transition-state theory on rev-vdW-DF2//r2SCAN+rVV10 (no better than guessing on published processes) gives the initial uptake of (1-ethyl-1,4-cyclohexadiene)(ethylbenzene)ruthenium after the inhibitor butylphosphonic acid (100 Pa; a layer with a one-molecule gap in each cell wherever it stays) on clean Ru(0001) vs. amorphous SiO2 with 4.1 OH/nm² (precursor supplied at 10 Pa) (remark: this method missed its lab check on sticking probabilities; first steps on ideal surfaces, not a film's selectivity; one patch of a glass that a learned potential made; the limits are for a further step that takes 1 s or no time; the reference surface relaxed to a lower form; the slab has a lower form; this approach missed its lab check on selectivity; uptake on Ru(0001) may be too low; uptake on SiO2 is rough) a log10 uptake-rate ratio, Ru(0001) over SiO2, at 150 °C (lower bound) of -32.4, a log10 uptake-rate ratio, Ru(0001) over SiO2, at 250 °C (lower bound) of -25.7, a log10(uptake rate on Ru(0001) / uptake rate on SiO2) at 150 °C, upper limit of -25.2 and a log10(uptake rate on Ru(0001) / uptake rate on SiO2) at 250 °C, upper limit of -20.6.